formula & space group & case & method & remark & result \\
\hline
Sr6ZrO8 & Fm-3m & - & r2SCAN meta-GGA & - & G$_H$ 58.80 GPa; VRH Young's modulus 145.7 GPa; elastic modulus C$_{11}$ 176.6 GPa; elastic modulus C$_{12}$ 51.31 GPa; elastic modulus C$_{44}$ 56.37 GPa; VRH Poisson's ratio 0.239 \\
hexagonal SrCaPt$_8$B$_2$ & P6/mmm & $\mathrm{C_{B}}$, 16.7% C & r2SCAN+SOC & - & near-Fermi-level density of states (DOS, window half-width ≈ 0.4 eV) 0.472 states/eV per atom \\
Ge2As2Te5 & P-3m1 & In substituting for Te (next to 3 As), 1 in 20 & SCAN+rVV10 & - & calculated E$_{gap}$ (HOMO-LUMO) 0.000 eV \\
gamma-CuMoO4 & P-1 & N substituting for O (site 6 of 12), 1 in 24 & GW (G0W0@r2SCAN) & doubtful & calculated largest spacing between adjacent energy levels near the Fermi level 1.212 eV \\
tetragonal Sc$_2$ZnAl & P4/mmm & - & GGA-PBEsol & - & ΔH$_f$ -0.44 eV per atom \\
trigonal RhNi$_2$Te$_6$ & P$\bar{3}$1m & (11$\bar{2}$0) surface, 10.1 Å film & GGA-PBEsol & - & E$_{vac}$ − E$_F$ 4.72 eV \\
rhombohedral TaNi$_3$ & R$\bar{3}$m & (0001) surface, 12.8 Å film & HISS & - & calculated energy gap 0.00 eV \\
triclinic NaTePO$_5$ & P$\bar{1}$ & $\mathrm{N_{O}}$ (site 5 of 5), 1 in 20 & GGA-PBEsol & - & ΔE$_{sub}$ 4.65 eV \\
D03 Cu$_3$Al & - & $\mathrm{Cd_{Al}}$, 1 in 8 & GGA-PBEsol & - & ΔE$_{sub}$ 1.05 eV \\
Rb2Na3Br5 & C2/m & neutral Rb vacancy, 30-atom cell & PBEsol+D3(BJ) & - & total spin moment per cell 0.984 μ_B; largest single-site spin moment (m$_{max}$) 0.119 μ_B \\
Pb3Sn2S3Se2 & I4mm & (110) surface, 11.8 Å film & GAM & - & calculated lowest direct bandgap 1.335 eV \\
SrCaAu2Ga2 & P-3m1 & (11-20) surface, 4.6 Å film & HSE06 hybrid DFT & doubtful & near-Fermi-level density of states (DOS, window half-width ≈ 0.2 eV) 0.537 states/eV per atom \\
GaAl2AsSb2 & I-4m2 & - & PET-OMAD-S+D3(BJ) (machine-learned potential) & - & lowest zone-center optical phonon frequency (negative if imaginary) 53.73 cm-1 \\
hexagonal Ag$_5$Cu$_2$Al$_7$ & P$\bar{6}$m2 & - & HSE06 hybrid DFT & - & B$_0$ 98 GPa \\
rhombohedral BaZrP$_2$ & R$\bar{3}$m & - & PET-OMAD-S (machine-learned potential) & - & elastic modulus C$_{44}$ 59.94 GPa; VRH Poisson's ratio 0.262; longitudinal wave speed c$_L$ in a polycrystal 5.113 km/s; transverse elastic wave velocity in the polycrystal 2.903 km/s; Debye temperature (elastic) 332.7 K \\
orthorhombic CsB$_2$TaO$_6$ & Pmn2$_1$ & $\mathrm{Re_{Ta}}$, 1 in 4 & SevenNet-0+D3(BJ) (machine-learned potential) & - & ΔE$_{sub}$ 5.78 eV \\
cubic CoNiAs & F$\bar{4}$3m & $\mathrm{Cu_{Co}}$, 1 in 8 & r2SCAN meta-GGA & doubtful & lattice parameter a 5.416 Å; doped-site bond distance d$_{avg}$, averaged over the 4 nearest neighbours 2.410 Å; volumetric strain based on volume per atom 2.735 % \\
orthorhombic NbW$_4$Mo$_2$ & Fmm2 & (100) surface, 7.9 Å film & GGA-PBEsol & - & near-Fermi-level density of states (DOS, window half-width ≈ 0.2 eV) 0.876 states/eV per atom \\
rhombohedral Zr$_4$C$_2$NO & R$\bar{3}$m & neutral $\mathrm{H_{i}}$, 32-atom cell, from the pure elements & GGA-PBEsol & - & formation enthalpy 0.61 eV \\
monoclinic Nb$_2$Sn$_3$S$_7$Se$_3$ & Cm & sheet, 1 layer & HISS & - & calculated lowest direct bandgap 0.665 eV \\
tetragonal Ir$_2$CoPt & P4mm & $\mathrm{Pd_{Co}}$, 1 in 8 & TASK & - & near-Fermi-level density of states (DOS, window half-width ≈ 0.4 eV) 0.998 states/eV per atom; spin polarization ratio near the Fermi energy -18.64 %; total spin moment per cell 15.02 μ_B; largest single-site spin moment (m$_{max}$) 2.191 μ_B \\
BC8 Si & - & $\mathrm{Na_{Si}}$, 1 in 64 & GGA-PBEsol & doubtful & ΔE$_{sub}$ 1.82 eV \\
Ni2CuIn & I-4m2 & (100) surface, 7.5 Å film & DFT-LDA & doubtful: it includes the strain energy of another functional's geometry & surface energy σ 1.95 J/m2 \\
trigonal Sc$_6$RuTe$_2$ & P31m & $\mathrm{I_{Te}}$, 1 in 6 & r2SCAN meta-GGA & - & lattice parameter a 7.754 Å; c-axis lattice parameter 3.826 Å; doped-site bond distance d$_{avg}$, averaged over the 9 nearest neighbours 3.084 Å; volumetric strain based on volume per atom 0.184 % \\